Computed values

When orthorhombic In2S (diindium sulfide) (space group No. 42) is calculated with r2SCAN, the electronic density of states near the Fermi level (within about 0.2 eV) is 0.227 states/eV per atom and the average v_F is 6.884 10⁵ m/s.
We ran r2SCAN on AgCu2 (space group Cmcm) and found that its electronic density of states near the Fermi level (within about 0.2 eV) is 0.291 states/eV per atom.
We ran LDA on orthorhombic ordered Mn2Ga0.5Al0.5 (space group No. 65) and found that its electronic density of states near the Fermi level (within about 0.2 eV) is 0.990 states/eV per atom.
We ran LDA on monoclinic La3Sn4Ge2 (space group No. 12) (in the unit cell of La3Al4Ge2) and found that its electronic density of states near the Fermi level (within about 0.2 eV) is 0.565 states/eV per atom.
We ran HSE06 on bcc metallic silver (+3.6% uniaxial strain parallel to [001]) and found that its electronic density of states near the Fermi level (within about 0.2 eV) is 0.241 states/eV per atom and its average v_F is 16.08 10⁵ m/s.
When rhombohedral ZnPbO3 (space group No. 155) is calculated with LDA, the electronic density of states near the Fermi level (within about 0.2 eV) is 0.271 states/eV per atom, the isotropic shear modulus μ (Hill approximation) is 50.39 GPa, the Young's modulus E in the Hill approximation is 136.8 GPa, the C11 is 264.5 GPa, the C12 is 152.9 GPa and the C13 is 112.4 GPa.
We ran PBEsol on rhombohedral Hf2Ni3Cu3 (space group No. 155) and found that its electronic density of states near the Fermi level (within about 0.2 eV) is 0.440 states/eV per atom.
When Rh5Cu2 (space group Immm) is calculated with PBEsol (remark: doubtful: the average over energy may be far from the value at the Fermi level itself, and can even change the other way), the electronic density of states near the Fermi level (within about 0.2 eV) is 1.291 states/eV per atom.